According to r²SCAN+rVV10, a neutral Au vacancy (site 2 of 5) in MnAu12Ag3 (P4/mmm) (32-atom cell) (remark: doubtful) has a density of states N(E) averaged over approximately E_F ± 0.4 eV of 0.316 states/eV per atom.